Relaxed structures from a DFT study of V2AlC (P63/mmc); MAX-phase structure, in tension along [0001]

They can include metastable forms, forms that only their symmetry keeps from distorting, and reference structures, such as a clean host or a free molecule. Many lattices were held, and may come from another functional.

The crystal (V2AlC), relaxed in r2SCAN with its tensile strain held at 1% and its other strains free:
{"group": "P6_3/mmc", "cell": {"a": 2.878, "c": 13.246}, "sites": [["Al", "2c", "1/3", "2/3", 0.25], ["C", "2a", 0, 0, 0], ["V", "4f", "1/3", "2/3", 0.5855]]}

The crystal (V2AlC), relaxed in r2SCAN with its tensile strain held at 2.5% and its other strains free:
{"group": "P6_3/mmc", "cell": {"a": 2.869, "c": 13.443}, "sites": [["Al", "2c", "1/3", "2/3", 0.25], ["C", "2a", 0, 0, 0], ["V", "4f", "1/3", "2/3", 0.5851]]}

The crystal (V2AlC), relaxed in r2SCAN with its tensile strain held at 5% and its other strains free:
{"group": "P6_3/mmc", "cell": {"a": 2.856, "c": 13.771}, "sites": [["Al", "2c", "1/3", "2/3", 0.25], ["C", "2a", 0, 0, 0], ["V", "4f", "1/3", "2/3", 0.5843]]}

The crystal (V2AlC), relaxed in r2SCAN with its tensile strain held at 7.5% and its other strains free:
{"group": "P6_3/mmc", "cell": {"a": 2.847, "c": 14.098}, "sites": [["Al", "2c", "1/3", "2/3", 0.25], ["C", "2a", 0, 0, 0], ["V", "4f", "1/3", "2/3", 0.5834]]}

The crystal (V2AlC), relaxed in r2SCAN with its tensile strain held at 10% and its other strains free:
{"group": "P6_3/mmc", "cell": {"a": 2.839, "c": 14.426}, "sites": [["Al", "2c", "1/3", "2/3", 0.25], ["C", "2a", 0, 0, 0], ["V", "4f", "1/3", "2/3", 0.5823]]}

The crystal (V2AlC), relaxed in r2SCAN with its tensile strain held at 12.5% and its other strains free:
{"group": "P6_3/mmc", "cell": {"a": 2.834, "c": 14.754}, "sites": [["Al", "2c", "1/3", "2/3", 0.25], ["C", "2a", 0, 0, 0], ["V", "4f", "1/3", "2/3", 0.581]]}

The crystal (V2AlC), relaxed in r2SCAN with its tensile strain held at 15% and its other strains free:
{"group": "P6_3/mmc", "cell": {"a": 2.829, "c": 15.082}, "sites": [["Al", "2c", "1/3", "2/3", 0.25], ["C", "2a", 0, 0, 0], ["V", "4f", "1/3", "2/3", 0.5796]]}

The crystal (V2AlC), relaxed in r2SCAN with its tensile strain held at 17.5% and its other strains free:
{"group": "P6_3/mmc", "cell": {"a": 2.826, "c": 15.41}, "sites": [["Al", "2c", "1/3", "2/3", 0.25], ["C", "2a", 0, 0, 0], ["V", "4f", "1/3", "2/3", 0.5781]]}

The crystal (V2AlC), relaxed in r2SCAN with its tensile strain held at 22.5% and its other strains free:
{"group": "P6_3/mmc", "cell": {"a": 2.824, "c": 16.066}, "sites": [["Al", "2c", "1/3", "2/3", 0.25], ["C", "2a", 0, 0, 0], ["V", "4f", "1/3", "2/3", 0.5746]]}

The crystal (V2AlC), relaxed in r2SCAN with its tensile strain held at 25% and its other strains free:
{"group": "P6_3/mmc", "cell": {"a": 2.824, "c": 16.394}, "sites": [["Al", "2c", "1/3", "2/3", 0.25], ["C", "2a", 0, 0, 0], ["V", "4f", "1/3", "2/3", 0.5727]]}

The crystal (V2AlC), relaxed in r2SCAN with its tensile strain held at 20% and its other strains free:
{"group": "P6_3/mmc", "cell": {"a": 2.825, "c": 15.738}, "sites": [["Al", "2c", "1/3", "2/3", 0.25], ["C", "2a", 0, 0, 0], ["V", "4f", "1/3", "2/3", 0.5764]]}

The crystal (V2AlC), relaxed in PBEsol with its tensile strain held at 1% and its other strains free:
{"group": "P6_3/mmc", "cell": {"a": 2.872, "c": 13.16}, "sites": [["Al", "2c", "1/3", "2/3", 0.25], ["C", "2a", 0, 0, 0], ["V", "4f", "1/3", "2/3", 0.585]]}

The crystal (V2AlC), relaxed in PBEsol with its tensile strain held at 2.5% and its other strains free:
{"group": "P6_3/mmc", "cell": {"a": 2.863, "c": 13.355}, "sites": [["Al", "2c", "1/3", "2/3", 0.25], ["C", "2a", 0, 0, 0], ["V", "4f", "1/3", "2/3", 0.5846]]}

The crystal (V2AlC), relaxed in PBEsol with its tensile strain held at 5% and its other strains free:
{"group": "P6_3/mmc", "cell": {"a": 2.85, "c": 13.681}, "sites": [["Al", "2c", "1/3", "2/3", 0.25], ["C", "2a", 0, 0, 0], ["V", "4f", "1/3", "2/3", 0.5838]]}

The crystal (V2AlC), relaxed in PBEsol with its tensile strain held at 7.5% and its other strains free:
{"group": "P6_3/mmc", "cell": {"a": 2.839, "c": 14.007}, "sites": [["Al", "2c", "1/3", "2/3", 0.25], ["C", "2a", 0, 0, 0], ["V", "4f", "1/3", "2/3", 0.583]]}

The crystal (V2AlC), relaxed in PBEsol with its tensile strain held at 10% and its other strains free:
{"group": "P6_3/mmc", "cell": {"a": 2.831, "c": 14.333}, "sites": [["Al", "2c", "1/3", "2/3", 0.25], ["C", "2a", 0, 0, 0], ["V", "4f", "1/3", "2/3", 0.5819]]}

The crystal (V2AlC), relaxed in PBEsol with its tensile strain held at 12.5% and its other strains free:
{"group": "P6_3/mmc", "cell": {"a": 2.824, "c": 14.658}, "sites": [["Al", "2c", "1/3", "2/3", 0.25], ["C", "2a", 0, 0, 0], ["V", "4f", "1/3", "2/3", 0.5807]]}

The crystal (V2AlC), relaxed in PBEsol with its tensile strain held at 15% and its other strains free:
{"group": "P6_3/mmc", "cell": {"a": 2.82, "c": 14.984}, "sites": [["Al", "2c", "1/3", "2/3", 0.25], ["C", "2a", 0, 0, 0], ["V", "4f", "1/3", "2/3", 0.5793]]}

The crystal (V2AlC), relaxed in PBEsol with its tensile strain held at 17.5% and its other strains free:
{"group": "P6_3/mmc", "cell": {"a": 2.817, "c": 15.31}, "sites": [["Al", "2c", "1/3", "2/3", 0.25], ["C", "2a", 0, 0, 0], ["V", "4f", "1/3", "2/3", 0.5777]]}

The crystal (V2AlC), relaxed in PBEsol with its tensile strain held at 22.5% and its other strains free:
{"group": "P6_3/mmc", "cell": {"a": 2.814, "c": 15.961}, "sites": [["Al", "2c", "1/3", "2/3", 0.25], ["C", "2a", 0, 0, 0], ["V", "4f", "1/3", "2/3", 0.5744]]}

The crystal (V2AlC), relaxed in PBEsol with its tensile strain held at 25% and its other strains free:
{"group": "P6_3/mmc", "cell": {"a": 2.814, "c": 16.287}, "sites": [["Al", "2c", "1/3", "2/3", 0.25], ["C", "2a", 0, 0, 0], ["V", "4f", "1/3", "2/3", 0.5725]]}

The crystal (V2AlC), relaxed in PBEsol with its tensile strain held at 20% and its other strains free:
{"group": "P6_3/mmc", "cell": {"a": 2.814, "c": 15.635}, "sites": [["Al", "2c", "1/3", "2/3", 0.25], ["C", "2a", 0, 0, 0], ["V", "4f", "1/3", "2/3", 0.5761]]}

The crystal (V2AlC), relaxed in RPBE with its tensile strain held at 1% and its other strains free:
{"group": "P6_3/mmc", "cell": {"a": 2.916, "c": 13.357}, "sites": [["Al", "2c", "1/3", "2/3", 0.25], ["C", "2a", 0, 0, 0], ["V", "4f", "1/3", "2/3", 0.5848]]}

The crystal (V2AlC), relaxed in RPBE with its tensile strain held at 2.5% and its other strains free:
{"group": "P6_3/mmc", "cell": {"a": 2.906, "c": 13.555}, "sites": [["Al", "2c", "1/3", "2/3", 0.25], ["C", "2a", 0, 0, 0], ["V", "4f", "1/3", "2/3", 0.5844]]}

The crystal (V2AlC), relaxed in RPBE with its tensile strain held at 5% and its other strains free:
{"group": "P6_3/mmc", "cell": {"a": 2.894, "c": 13.886}, "sites": [["Al", "2c", "1/3", "2/3", 0.25], ["C", "2a", 0, 0, 0], ["V", "4f", "1/3", "2/3", 0.5836]]}

The crystal (V2AlC), relaxed in RPBE with its tensile strain held at 7.5% and its other strains free:
{"group": "P6_3/mmc", "cell": {"a": 2.883, "c": 14.216}, "sites": [["Al", "2c", "1/3", "2/3", 0.25], ["C", "2a", 0, 0, 0], ["V", "4f", "1/3", "2/3", 0.5827]]}

The crystal (V2AlC), relaxed in RPBE with its tensile strain held at 10% and its other strains free:
{"group": "P6_3/mmc", "cell": {"a": 2.875, "c": 14.547}, "sites": [["Al", "2c", "1/3", "2/3", 0.25], ["C", "2a", 0, 0, 0], ["V", "4f", "1/3", "2/3", 0.5816]]}

The crystal (V2AlC), relaxed in RPBE with its tensile strain held at 12.5% and its other strains free:
{"group": "P6_3/mmc", "cell": {"a": 2.869, "c": 14.878}, "sites": [["Al", "2c", "1/3", "2/3", 0.25], ["C", "2a", 0, 0, 0], ["V", "4f", "1/3", "2/3", 0.5803]]}

The crystal (V2AlC), relaxed in RPBE with its tensile strain held at 15% and its other strains free:
{"group": "P6_3/mmc", "cell": {"a": 2.865, "c": 15.208}, "sites": [["Al", "2c", "1/3", "2/3", 0.25], ["C", "2a", 0, 0, 0], ["V", "4f", "1/3", "2/3", 0.5789]]}

The crystal (V2AlC), relaxed in RPBE with its tensile strain held at 17.5% and its other strains free:
{"group": "P6_3/mmc", "cell": {"a": 2.862, "c": 15.539}, "sites": [["Al", "2c", "1/3", "2/3", 0.25], ["C", "2a", 0, 0, 0], ["V", "4f", "1/3", "2/3", 0.5774]]}

The crystal (V2AlC), relaxed in RPBE with its tensile strain held at 22.5% and its other strains free:
{"group": "P6_3/mmc", "cell": {"a": 2.86, "c": 16.2}, "sites": [["Al", "2c", "1/3", "2/3", 0.25], ["C", "2a", 0, 0, 0], ["V", "4f", "1/3", "2/3", 0.5739]]}

The crystal (V2AlC), relaxed in RPBE with its tensile strain held at 25% and its other strains free:
{"group": "P6_3/mmc", "cell": {"a": 2.86, "c": 16.531}, "sites": [["Al", "2c", "1/3", "2/3", 0.25], ["C", "2a", 0, 0, 0], ["V", "4f", "1/3", "2/3", 0.572]]}

The crystal (V2AlC), relaxed in RPBE with its tensile strain held at 20% and its other strains free:
{"group": "P6_3/mmc", "cell": {"a": 2.86, "c": 15.869}, "sites": [["Al", "2c", "1/3", "2/3", 0.25], ["C", "2a", 0, 0, 0], ["V", "4f", "1/3", "2/3", 0.5757]]}
